Computed values

| Crystal | System | Theory | Remark | Result |
|---|---|---|---|---|
| gallium zinc oxide (amorphous, 2 Ga per 1 Zn) | Zn atom (neighbours O at 1.92, 1.98 and 2.08 Å; H at 1.75 Å; nearest metal Zn at 2.95 Å; 1.75 Å from the defect) at an O vacancy with one H 3.0 Å away (charge -1; as H on metal; the missing O was bonded to 2 Ga and 2 Zn; the metals nearest to the vacant site are Ga at 1.1 Å, Ga at 1.7 Å, Zn at 2.5 Å, Ga at 3.2 Å and Zn at 3.4 Å) | HSE06 ΔSCF on r2SCAN geometries | not checked against measurements; a learned potential made the glass; metals trap two of the electrons; includes a lasting rearrangement of the glass; without the cell's charged background, about 0.2 eV higher per unit of positive charge | Zn 2p XPS binding energy shift vs. the mean over Zn atoms in the defect-free film 0.05 eV |
| indium zinc oxide (amorphous, 1 In per 5 Zn) | Zn atom (neighbours O at 1.90, 1.93 and 2.01 Å; H at 1.82 Å; nearest metal Zn at 2.85 Å; 1.82 Å from the defect) at an O vacancy holding one H (charge +1; as H on metal; the missing O was bonded to 2 In and 2 Zn; nearest metals Zn at 2.0 Å, In at 2.2 Å, Zn at 2.3 Å, In at 2.4 Å and In at 2.8 Å) | HSE06 ΔSCF on r2SCAN geometries | not checked against measurements; a learned potential made the glass; without the cell's charged background, about 0.2 eV higher per unit of positive charge | Zn 2p XPS binding energy shift vs. the mean over Zn atoms in the defect-free film -0.08 eV |
| amorphous indium gallium zinc oxide with an atomic ratio of In:Ga:Zn = 3:1:1 | metal atom (of those within 4 Å) whose 1s level changes most at an O vacancy (charge +2) | r2SCAN ΔSCF | not checked against measurements; a learned potential made the glass; without the cell's charged background, about 0.2 eV higher per unit of positive charge; some sites include a lasting rearrangement of the glass | mean Zn 2p core-level binding-energy shift over 8 Zn sites (relative to the Zn mean in the defect-free film) 0.62 eV; lowest Zn 2p binding energy shift among 8 Zn sites with respect to the Zn average in the defect-free film 0.15 eV; Zn 2p core-level shift (CLS) from the mean Zn 2p BE of the defect-free film, maximum across the 8 sites that are Zn 0.99 eV; Zn 2p BE shift vs. the defect-free film's Zn mean (average of the 3 sites with 3 O as bonded neighbors) 0.74 eV; Zn 2p BE shift vs. the defect-free film's Zn mean (average of the 5 sites with 4 O as bonded neighbors) 0.54 eV |
| amorphous InGaZnO4 capped with amorphous SiO2 | Zn atom (bonded to 4 O at 1.92 to 2.08 Å; 4.5 Å from the defect's centre; 1.4 Å into the amorphous SiO2 from the interface) at an O vacancy with added N (charge +5; 2.1 Å into the amorphous InGaZnO4 from the interface) in a stack | r2SCAN ΔSCF on HSE06 geometries | atoms' shifts narrowly missed their lab check; one small model of the interface; includes a wider rearrangement of the stack; an unsure alignment; atoms move off their sites; the passivant doesn't stay bonded at the defect; includes this model's interface dipole | Zn 2p XPS peak shift toward higher binding energy from the average position inside the amorphous InGaZnO4 before the defect is introduced 1.75 eV |
| indium zinc oxide (amorphous, 1 In per 3 Zn) | Zn atom (neighbours O at 1.84, 1.86 and 1.95 Å; nearest metal Zn at 2.91 Å; 2.44 Å from the defect) at interstitial H (charge +1; as a hydroxyl; nearest metals Zn at 2.3 Å, Zn at 2.4 Å, In at 2.6 Å, In at 2.8 Å and In at 2.9 Å) | HSE06 ΔSCF on r2SCAN geometries | not checked against measurements; a learned potential made the glass; without the cell's charged background, about 0.2 eV higher per unit of positive charge | Zn 2p XPS binding energy shift vs. the mean over Zn atoms in the defect-free film 0.83 eV |
| gallium zinc oxide (amorphous, 1 Ga per 1 Zn) | Zn atom (neighbours O at 1.91, 1.94, 1.97 and 2.47 Å; nearest metal Ga at 2.80 Å; 2.73 Å from the defect) at an O vacancy (charge +2; the missing O was bonded to 2 Ga and 1 Zn; nearest metals Ga at 2.0 Å, Ga at 2.4 Å, Zn at 2.7 Å, Ga at 3.5 Å and Ga at 3.7 Å) | LAK ΔSCF on r2SCAN geometries | not checked against measurements; a learned potential made the glass; without the cell's charged background, about 0.2 eV higher per unit of positive charge | Zn 2p XPS binding energy shift vs. the mean over Zn atoms in the defect-free film 0.73 eV |
| gallium zinc oxide (amorphous, 1 Ga per 2 Zn) | Zn atom (with a share of the trapped electrons; neighbours O at 1.96, 2.04 and 2.10 Å; nearest metal Ga at 2.44 Å; 3.69 Å from the defect) at interstitial H (charge -1; as a hydroxyl; nearest metals Ga at 2.4 Å, Zn at 2.5 Å, Zn at 2.5 Å, Zn at 2.7 Å and Zn at 2.7 Å) | r2SCAN ΔSCF | not checked against measurements; a learned potential made the glass; metals trap two of the electrons, and in HSE06 such forms are almost never as stable as charge +1; includes a lasting rearrangement of the glass; without the cell's charged background, about 0.2 eV higher per unit of positive charge | Zn 2p XPS binding energy shift vs. the mean over Zn atoms in the defect-free film 0.25 eV |
| amorphous indium gallium zinc oxide with an atomic ratio of In:Ga:Zn = 1:3:6 | Zn atom (neighbours O at 1.93, 2.00 and 2.05 Å; H at 1.66 Å; nearest metal Zn at 2.92 Å; 1.66 Å from the defect) at an O vacancy holding two H (charge 0; as two H on metals; the missing O was bonded to 4 Zn; nearest metals Zn at 1.8 Å, Zn at 2.1 Å, Zn at 2.4 Å, Zn at 2.8 Å and Ga at 3.4 Å) | HSE06 ΔSCF on r2SCAN geometries | not checked against measurements; a learned potential made the glass | Zn 2p XPS binding energy shift vs. the mean over Zn atoms in the defect-free film 0.21 eV |